Task: estimate the DFT (r2SCAN) result for Co-site Mg at the Σ11 symmetric tilt grain boundary with (113) boundary plane and [11̄0] tilt axis in fluorite CoSi₂ (1 solute atom per 0.94 nm²) (remark: not checked against measurements; the host has moments that may be an artifact; the fracture surfaces are metastable).
Answer: free-surface minus interface segregation energy per solute atom (Rice-Wang, negative = embrittling), with the most stable site on either fracture surface -1.58 eV, ΔW_sep per unit area with the solute on its preferred fracture surface, at the most stable site -0.27 J m-2 and solute segregation energy to the free surface of CoSi₂, substitutional bulk reference, most favourable site on either fracture surface (negative favours segregation) -3.91 eV

Q: What does DFT-PBEsol give for B at the Σ7 (0001) twist boundary in hexagonal close-packed Ru (1 solute atom per 1.33 nm²) (remark: only its sign in r2SCAN was checked against measurements)?
A: The free-surface minus interface segregation energy per solute atom (Rice-Wang, negative = embrittling), with the most stable site on either fracture surface is 0.25 eV.

Task: estimate the DFT-PBEsol result for Sn located at the Σ5 (001) twist grain boundary of bcc Mo (1 solute atom per 0.99 nm²) (remark: only its sign in r2SCAN was checked against measurements).
Answer: free-surface minus interface segregation energy per solute atom (Rice-Wang, negative = embrittling), with the most stable site on either fracture surface -2.00 eV

Task: estimate the DFT-PBEsol result for P substituting for Co at the coincidence interface of Si-terminated CoSi2(111) with Ti(0001) (one solute per 0.86 nm² of interface, lattice-matched at 7:12 surface cells with a 10.9° twist, mismatch strain of -2.2% and -2.2% taken up by Ti) (remark: the same calculation in r2SCAN missed its lab check; an idealized interface, with no sites tried inside the Ti; the partner has distorted; the fracture surfaces are metastable; the interface was relaxed in a higher electronic state; the conductor would break within itself first).
Answer: free-surface minus interface segregation energy per solute atom (Rice-Wang, negative = embrittling), with the solute on the CoSi₂ fracture surface -1.21 eV

Task: estimate the DFT-PBEsol result for interfacial Ta in the Mo(110)/SiO₂(0001) coincidence interface (crystalline SiO₂, α-quartz structure, O-terminated) (Γ = 1/1.19 atoms/nm², 17:6 interface supercell, twisted by 4.7°, SiO₂ lattice strained -0.9% and -4.3%) (remark: the same calculation in r2SCAN missed its lab check; an idealized interface, with no sites tried inside the SiO2; the partner has distorted; the conductor would break within itself first; the fracture surfaces are metastable; the bare oxygen-rich face may have a lower form).
Answer: Rice-Wang embrittlement energy per solute atom, signed negative for embrittlers and positive for cohesion enhancers, solute ending up on the Mo fracture surface 0.48 eV

Task: estimate the DFT-PBEsol result for F at the Σ5 (210)[001] symmetric tilt grain boundary in fcc Cu (one solute atom per 0.86 nm²) (remark: only its sign in r2SCAN was checked against measurements).
Answer: free-surface minus interface segregation energy per solute atom (Rice-Wang, negative = embrittling), with the most stable site on either fracture surface -1.72 eV

Q: What does RPBE give for platinum at the coincidence interface joining Cu(111) to bcc Ta(110) (one solute per 0.78 nm² of interface, lattice-matched at 14:10 surface cells with a 10.2° twist, mismatch strain of 3.1% and -2.7% taken up by Ta) (remark: the same calculation in r2SCAN missed its lab check; an idealized interface, with no sites tried inside the Ta; the conductor would break within itself first)?
A: The Rice-Wang embrittlement energy per solute atom, signed negative for embrittlers and positive for cohesion enhancers, solute ending up on the Cu fracture surface is 0.60 eV.

Task: estimate the DFT-PBEsol result for P_Si at the (112)[11̄0] symmetric tilt grain boundary in C11b MoSi₂ (1 solute atom per 0.82 nm²) (remark: not checked against measurements).
Answer: free-surface minus interface segregation energy per solute atom (Rice-Wang, negative = embrittling), with the most stable site on either fracture surface -0.45 eV

Task: estimate the RPBE result for Ti at the coincidence interface of Ru(0001) with N-terminated wurtzite AlN(000-1) (one solute atom per 0.76 nm², matched at 4:3 surface cells, rotated by 30°, AlN strained by 0.5% and 0.5%) (remark: the same calculation in r2SCAN missed its lab check; an idealized interface, with no sites tried inside the AlN).
Answer: Rice-Wang embrittlement energy per solute atom, signed negative for embrittlers and positive for cohesion enhancers, solute ending up on the Ru fracture surface 1.21 eV

Q: What does RPBE give for Al at the Ir Σ11 (113) symmetric tilt GB with [11̄0] tilt axis (fcc) (1 solute atom per 0.86 nm²) (remark: only its sign in r2SCAN was checked against measurements)?
A: The Rice-Wang change in work of separation per solute atom, solute left in its as-cleaved position (negative if embrittling) is -0.18 eV.

Q: What does DFT-PBEsol give for RuAl (CsCl prototype), Σ3 (112)[11̄0] symmetric tilt grain boundary, Si on Al site (1 solute atom per 0.87 nm²) (remark: not checked against measurements)?
A: The free-surface minus interface segregation energy per solute atom (Rice-Wang, negative = embrittling), with the most stable site on either fracture surface is -0.09 eV.

Task: estimate the RPBE result for N at the coincidence interface of Mo(110) with Ti(0001) (one solute atom per 1.05 nm², matched at 15:14 surface cells, rotated by 0.4°, Ti strained by 1.4% and -0.6%) (remark: the same calculation in r2SCAN missed its lab check; an idealized interface, with no sites tried inside the Ti; the partner has distorted; the host has moments that may be an artifact).
Answer: Rice-Wang embrittlement energy per solute atom, signed negative for embrittlers and positive for cohesion enhancers, solute ending up on the Mo fracture surface 0.97 eV

Task: estimate the RPBE result for interstitial B at the Si-terminated CoSi₂(111)–Ta-terminated WC-type TaN(0001) coincidence boundary (Γ = 1/0.86 atoms/nm², 7:12 interface supercell, twisted by 10.9°, TaN lattice strained -2.2% and -2.2%) (remark: the same calculation in r2SCAN missed its lab check; an idealized interface, with no sites tried inside the TaN; the conductor would break within itself first).
Answer: free-surface minus interface segregation energy per solute atom (Rice-Wang, negative = embrittling), with the solute on the CoSi₂ fracture surface 0.84 eV

Q: What does DFT-PBEsol give for tungsten at the coincidence-lattice interface of rhodium (111) with the nitrogen-terminated (111) face of TiN (Γ = 1/1.00 atoms/nm², 16:13 interface supercell, twisted by 13.9°, TiN lattice strained -0.4% and -0.4%) (remark: the same calculation in r2SCAN missed its lab check; an idealized interface, with no sites tried inside the TiN)?
A: The Rice-Wang embrittlement energy per solute atom, signed negative for embrittlers and positive for cohesion enhancers, solute ending up on the Rh fracture surface is 0.04 eV.

Task: estimate the DFT (r2SCAN) result for interstitial C at the (112)[11̄0] symmetric tilt grain boundary in C11b WSi₂ (1 solute atom per 0.82 nm²) (remark: not checked against measurements).
Answer: free-surface minus interface segregation energy per solute atom (Rice-Wang, negative = embrittling), with the most stable site on either fracture surface -1.21 eV, ΔW_sep per unit area with the solute on its preferred fracture surface, at the most stable site -0.24 J m-2 and E(solute at its most stable site on either fracture surface) − E(solute on an interstitial site in bulk WSi₂) -3.50 eV

Q: What does DFT (r2SCAN) give for H at the coincidence interface of Ir(111) with Ti-terminated TiN(111) (one solute atom per 1.02 nm², matched at 16:13 surface cells, rotated by 13.9°, TiN strained by 0.8% and 0.8%) (remark: this method missed its lab check; an idealized interface, with no sites tried inside the TiN; the conductor would break within itself first)?
A: The free-surface minus interface segregation energy per solute atom (Rice-Wang, negative = embrittling), with the solute on the TiN fracture surface is -1.61 eV and the change in ideal work of separation per unit area on solute segregation, solute remaining on the TiN surface is -0.25 J m-2.